Task: estimate the HSE06 result for vanadium (V, which isn't a vacancy) on C's site in C (space group Fd-3m) (charge -1, spin 1, about Td symmetry, nucleus: C with 4 C at 1.52 to 1.54 Å, 5.06 Å from the atom with the most spin, mean of 12 alike).
Answer: carbon-13 contact hyperfine coupling 0.61 MHz, axial component b of the carbon-13 hyperfine tensor (A∥ = a + 2b) 0.11 MHz and Voronoi spin population of the atom 0.000 electrons

Task: estimate the PBEsol on HSE06 geometries result for cobalt incorporated on the silicon sublattice (Co(Si)) in zinc-blende silicon carbide (3C polytype, charge -1, spin 2, about D2d symmetry, nucleus: C with 4 Si at 1.88 to 1.89 Å, 3.61 Å from the atom with the most spin, mean of 8 alike) (remark: not a gapped ground state in this method).
Answer: carbon-13 contact hyperfine coupling 0.04 MHz, axial component b of the carbon-13 hyperfine tensor (A∥ = a + 2b) 0.27 MHz and Voronoi spin population of the atom 0.005 electrons